Computed values

Calculations on Pd5Ni3 (space group P4/mmm) with GGA-PBEsol yield an electronic density of states near the Fermi level (within about 0.4 eV) of 1.464 states/eV per atom, a spin polarization P close to the Fermi level of -52.79 % and a largest single-site spin moment (m$_{max}$) of 0.904 Bohr magnetons.

Calculations on Au replacing Zn (AuZn) (4-fold site) in La$_2$ScZn$_3$Ga$_4$ (space group C222, orthorhombic) (1 out of 9) with HSE yield an electronic density of states near the Fermi level (within about 0.4 eV) of 0.318 states/eV per atom.